First-principles data

Compound & Symmetry & Theory & Result \\
\hline
Ca4SeS5 & Cm & DFT (PBEsol) & hole effective mass (harmonic mean over directions) 0.340 m0; shear modulus (VRH average) 17.12 GPa; Young's modulus (Voigt–Reuss–Hill average) 46.11 GPa; VRH Poisson's ratio 0.346; longitudinal sound velocity vl (polycrystalline) 4.911 km/s \\
tetragonal Rh8PdPt & P4/m, #83 & hybrid DFT (HSE06) & lowest Γ-point phonon frequency excluding acoustic modes (imaginary reported as negative) 125.3 cm-1 \\
cubic TiRuIrIn & F-43m, #216 & PET-OMAD-S (machine-learned potential) & ΔEf -0.51 eV atom⁻¹ \\
Ti3Sn & Cmcm & r2SCAN+SOC & density of states N(E) averaged over approximately EF ± 0.4 eV 1.026 states/eV per atom \\